Computed values

An O atom (bonded to 3 In; to 3 In and 1 Ga without the defect; 3.32 Å from the defect) at an O vacancy holding one H (charge -1; as H on metal; the missing O was bonded to 3 In and 1 Ga; nearest metals Ga at 1.6 Å, In at 2.2 Å, In at 2.4 Å, In at 2.5 Å and Ga at 3.4 Å) in amorphous InGaZnO_x (In/Ga/Zn molar ratio 2/1/2) was studied in LAK on r2SCAN geometries (remark: such values missed their lab check; a learned potential made the glass; it may ionize in a larger cell; metals trap two of the electrons, and in HSE06 such forms are almost never as stable as charge +1; includes a lasting rearrangement of the glass), where its ¹⁷O quadrupolar coupling constant C_Q equals 4.62 MHz.
gaseous ZrCp(NMe2)2⁻ (singlet, anion of: (cyclopentadienyl)bis(dimethylamido)zirconium) was studied in PBE0-D3(BJ)//ωB97X-D3(BJ) (remark: a ground state's spin is unsure; more diffuse functions might bind the anion more; the ion is at best metastable), where its triplet energy relative to the singlet (without ZPE) equals 0.01 eV.
Within ωB97X-D3(BJ), gaseous SnCl2(OEt)⁻ (singlet, anion of: dichloro(ethoxo)tin) is found to have an energy of zero-point vibrations of 1.951 eV.
Within DFT-r2SCAN, an O atom (bonded to 2 In and 1 Ga; 3.83 Å from the defect) at interstitial H (charge +1; as a hydroxyl; nearest metals Ga at 2.4 Å, Zn at 2.6 Å, Ga at 3.2 Å, In at 3.2 Å and Ga at 3.4 Å) in low-density a-InGaZnO4 (ρ = 4.75 g/cm³) (remark: such values missed their lab check; a learned potential made the glass; includes a lasting rearrangement of the glass) is found to have a ¹⁷O quadrupolar coupling constant C_Q of 3.88 MHz and an EFG asymmetry parameter η of 0.46.
The etch step HCl(g) → Cl (on 1 Ti) + H (on 1 N) (HCl splitting its H-Cl bond, starting over Ti and N) on TiN (100) surface, no adsorbates (1.16 nm² cell) was studied in r2SCAN+rVV10 (remark: not checked against measurements; no saddle was found), where its transition-state energy relative to the initial state of the path equals 0.00 eV.
The La_Sn defect in tetragonal rutile tin dioxide was studied in DD-RSH-CAM, where its nearest-neighbour distance d_NN of La (neighbour: O), charge +1 equals 2.19 Å, its magnitude of the La displacement from its lattice site for defect charge +1 equals 0.53 Å, its nearest-neighbour distance d_NN of La (neighbour: O), charge 0 equals 2.22 Å, its magnitude of the La displacement from its lattice site for defect charge 0 equals 0.30 Å, its nearest-neighbour distance d_NN of La (neighbour: O), charge -1 equals 2.28 Å and its magnitude of the La displacement from its lattice site for defect charge -1 equals 0.11 Å.
Within RPBE, monoclinic hafnia (P2_1/c) (baddeleyite structure, axes a < b < c, β = 100°, in hydrostatic tension) is found to have a stress under hydrostatic tension at 0.8% mean linear strain of 4.22 GPa, a stress under hydrostatic tension at 1.4% mean linear strain of 6.70 GPa, a stress under hydrostatic tension at 1.7% mean linear strain of 7.49 GPa and a stress under hydrostatic tension at 2% mean linear strain of 7.26 GPa.
Within rev-vdW-DF2, the dissociation of adsorbed CH2CH(CH)O into adsorbed CH2CH(C)O and H on Mo(321) (remark: not checked against measurements) is found to have a ΔE_rxn (species adsorbed separately) of -0.68 eV.
the reaction SiH4* + Br* → SiH3* + HBr* on Si-terminated tetragonal WSi2(112) was studied in r2SCAN+rVV10//rev-vdW-DF2 (remark: not checked against measurements), where its ΔE_rxn (species adsorbed separately) equals 0.74 eV.
aqueous-phase [TaF4(OH)2]− (octahedral, singlet) was studied in B3LYP-D4/C-PCM with no outer waters, where its minimum Ta–F bond length equals 1.951 Å, its longest Ta–F bond equals 1.966 Å and its Ta–O distance to the hydroxido ligand equals 1.937 Å.
the reactant complex of the gas-phase ligand exchange WCl6 + AlI3 → WCl5I + AlClI2 (singlet) was studied in PW6B95-D3(BJ)//ωB97X-D3(BJ) (remark: not checked against measurements), where its ΔH_298 with respect to the isolated reactants equals -60.2 kJ/mol.
A Zn atom (bonded to 4 O; 3.97 Å from the defect) at interstitial H (charge -1; as H on metal; nearest metals Zn at 1.5 Å, In at 2.0 Å, In at 3.3 Å, Zn at 3.6 Å and In at 3.7 Å) in amorphous In-Ga-Zn oxide (In:Ga:Zn = 1:1:2) was studied in HSE06 on r2SCAN geometries (remark: such values missed their lab check; a learned potential made the glass; usually not the lowest form at this charge; includes a lasting rearrangement of the glass), where its C_Q (e²qQ/h) of ⁶⁷Zn equals -24.9 MHz.